First-principles data

formula; symmetry; case; functional; E_vac − EF [eV]
La2Rh2Pd (100) surface; Immm; 9.1-Å-thick slab; DFT (PBEsol); 3.2